* ScCdSbTe [P3m1]: HSE06 calculated smallest valence-to-conduction band separation at the same k-point 1.31 eV, crystallographic density D_x 5.63 g/cc
* MnRhIr [P4/mmm]: r²SCAN crystallographic density D_x 14.22 g/cc, formation energy with respect to competing phases 15 meV/atom, crystal binding energy relative to isolated atoms 5.57 eV per atom, D(E_F) 0.76 per eV per atom
* Na2Ni3RuO8 [C2/m]: r2SCAN+U cell volume per atom 11.7 Å3/atom
* Ti5Al2B4 [Immm]: r²SCAN calculated band-gap energy 0.00 eV
* VRuRhZn [P4/nmm]: r²SCAN r2SCAN (∂p/∂T)_V at 300 K 5.66 MPa/K
* U3SiB4 [Pmmm]: r²SCAN (remark: the magnetic order is undecided) maximum on-site magnetic moment 1.35 Bohr magnetons, saturation magnetization 0.00 T, magnitude of the spin polarization at the Fermi level 0.0 %, energetic preference for ferromagnetism over the lowest-lying alternative ordering -1 meV per magnetic atom
* VNiP [P4/nmm]: r²SCAN shear modulus of elasticity 99 GPa, elastic modulus 258 GPa
* Cs3Mg2ZnBi3 [Cmme]: r2SCAN+rVV10 calculated smallest valence-to-conduction band separation at the same k-point 0.51 eV
* Li11Pd4 [P-6m2]: r²SCAN crystallographic density D_x 3.85 g/cc, formation energy with respect to competing phases 37 meV/atom, crystal binding energy relative to isolated atoms 2.50 eV per atom, D(E_F) 0.31 per eV per atom
* MgV8O9 [C2/m]: r²SCAN cell volume per atom 9.8 Å3/atom
* AgPbAsSe3 [Cm]: r2SCAN+rVV10 net magnetic moment μ 0.00 μB/atom
* NaZnP [P63/mmc]: PBE net magnetic moment μ 0.00 μB/atom
* CsBa2Cl5 [I4/mcm]: PBE crystallographic density D_x 3.41 g/cc, formation energy with respect to competing phases 36 meV/atom, crystal binding energy relative to isolated atoms 3.90 eV per atom
* VTcF6 [R-3]: r2SCAN+U calculated smallest valence-to-conduction band separation at the same k-point 0.79 eV
* Na6FeCl8 [Fm-3m], double counting: following, kelvin: 600: PBEsol+DMFT at 600 K share of the density of states projected onto magnetic ions at the poorer edge of that gap 89 %
* BaPdS2 [Cmcm]: r²SCAN crystallographic density D_x 4.94 g/cc, formation energy with respect to competing phases 5 meV/atom, crystal binding energy relative to isolated atoms 4.45 eV per atom